First-principles data

r²SCAN+D3(BJ) predicts that CuCoCl3 (Cmc2_1, orthorhombic) has an energy of formation of -0.8 eV per atom.
r²SCAN+rVV10 predicts that Cr2AuSe4 (Fd-3m) has an energy of formation of -0.6 eV per atom.
LDA predicts that CaCrBr6 (R-3) has an energy of formation of -1.5 eV per atom.
GGA-PBEsol gives Ir7Ga3 (C2/m, monoclinic) an energy of formation of 0.0 eV per atom.
HSE06 gives Au5Pd (P4/mmm, tetragonal) an energy of formation of -0.1 eV per atom.
r²SCAN predicts that Nb4SnC3 (P6_3/mmc, hexagonal) has an energy of formation of -0.6 eV per atom.
MS1 gives IrPO2F6 (Cmmm) (remark: doubtful: it includes the strain energy of another functional's geometry) an energy of formation of -1.3 eV per atom.
r²SCAN-L gives Mn2SSe2 (R-3m, rhombohedral) (remark: doubtful: it includes the strain energy of another functional's geometry) an energy of formation of -0.6 eV per atom.
GGA-PBEsol gives Mn4BC (P4/mbm, tetragonal) an energy of formation of -0.2 eV per atom.
mBEEF gives TiCrFe2Ir2Al2 (P-4m2, tetragonal) (remark: not the ground state; doubtful: it includes the strain energy of another functional's geometry) an energy of formation of -0.6 eV per atom.
GGA-PBEsol predicts that MgZn3Hg2S2Se4 (Cm, monoclinic) has an energy of formation of -0.6 eV per atom.
LDA gives BaSi2 (P4332) an energy of formation of -0.4 eV per atom. In the lab, BaSi2 (Pnma) shows a formation enthalpy of -36.6 kcal/mol (298 K).